Calculated properties

## cubic Sr₃GeN (space group Pm3̄m, no. 221)
r2SCAN+rVV10 results
mean Bader effective charge Q_B of Sr: 1.34 e
mean Bader effective charge Q_B of Ge: -2.05 e
mean Bader effective charge Q_B of N: -1.97 e

## monoclinic Na₂HPO₄ (space group P2₁/c, no. 14)
r2SCAN results
mean Bader effective charge Q_B of Na: 0.89 e
mean Bader effective charge Q_B of H: 0.65 e
mean Bader effective charge Q_B of P: 3.85 e
mean Bader effective charge Q_B of O: -1.57 e

## cubic Fe₂Ho₂O₇ (space group Fd3̄m, no. 227)
r2SCAN+U results
mean Bader effective charge Q_B of Ho: 2.22 e
mean Bader effective charge Q_B of Fe: 2.00 e
mean Bader effective charge Q_B of O: -1.21 e

## orthorhombic Ga₃AgSc₂ (space group Pmm2, no. 25)
r2SCAN results
mean Bader effective charge Q_B of Sc: 1.47 e
mean Bader effective charge Q_B of Ag: -0.88 e
mean Bader effective charge Q_B of Ga: -0.68 e

## monoclinic MnSbTe (space group P2₁/c, no. 14)
r2SCAN+rVV10 results
mean Bader effective charge Q_B of Mn: 0.81 e
mean Bader effective charge Q_B of Sb: -0.21 e
mean Bader effective charge Q_B of Te: -0.60 e

## rhombohedral Al₃NaCs₂F₁₂ (space group R3̄m, no. 166)
r2SCAN results
mean Bader effective charge Q_B of Cs: 0.94 e
mean Bader effective charge Q_B of Na: 0.91 e
mean Bader effective charge Q_B of Al: 2.64 e
mean Bader effective charge Q_B of F: -0.89 e

## orthorhombic FeSrOSe (space group Pnma, no. 62)
r2SCAN results
mean Bader effective charge Q_B of Sr: 1.55 e
mean Bader effective charge Q_B of Fe: 1.13 e
mean Bader effective charge Q_B of O: -1.36 e
mean Bader effective charge Q_B of Se: -1.32 e

## BiNiTe (space group P3m1)
r2SCAN+rVV10 results
mean Bader effective charge Q_B of Bi: 0.38 e
mean Bader effective charge Q_B of Ni: -0.17 e
mean Bader effective charge Q_B of Te: -0.22 e